DFT results

[rev-vdW-DF2] Al(CH3) adsorbed on the (110) facet of Al3Ta with Al as the terminating layer: shortest Al–Ta bond length between adsorbate and surface = 2.62 Å, shortest Al(adsorbate)–Al(surface) bond length = 2.71 Å, length of the Al–C bond in the adsorbed state = 1.97 Å, length of the C–H bond in the adsorbed state = 1.10 Å